clinopyroxene LiGe2VO6 | r2SCAN+U | magnetic moment per atom 0.00 μB per atom